With r2SCAN+rVV10, we obtain for an isolated slab with 6 metal-atom layers built from bulk ferroelectric Pca21 HfO₂ in the (010) orientation (uncapped slab with 2×1 periodicity, polar axis ∥ c) (remark: not checked against measurements) a longitudinal surface stress along the 10.08 Å edge of the surface cell (negative if compressive) of -1.53 N/m, a surface stress in the in-plane direction orthogonal to the 10.08 Å edge of the surface cell (positive values tensile) of 0.17 N/m and a magnitude of the surface shear stress along the 10.08 Å cell edge of 0.07 N/m.
Calculations on the homogeneous gas reaction GeH₄ + SiCl₂ → GeH₃SiHCl₂ (bond insertion) with ωB97X-D3(BJ) yield a r_Ge–H (broken bond, product geometry) of 3.27 Å, a BO_Mayer(Ge–H) of the broken bond in the product of 0.00, a Ge-Si distance in the product (new bond) of 2.36 Å, a Mayer bond order between the newly bonded Ge and Si atoms in the product of 0.96, a Si-H distance in the product (new bond) of 1.48 Å and a Mayer bond order between the newly bonded Si and H atoms in the product of 0.94.